{"compound": "In0.5Al0.125Ga0.375P/Zn0.5625Mg0.4375Se on Ge(110)", "method": "HSE06 + SOC", "valence band discontinuity ΔE_v (positive if higher in the first layer) [eV]": 0.710, "calculated bandgap of the first layer [eV]": 2.08, "calculated bandgap of the second layer [eV]": 2.77}
{"compound": "HgGa4Sb4Te", "space_group": "R3m", "method": "HSE06 with spin-orbit coupling where it matters, over all directions", "electron effective mass [m0]": 0.03}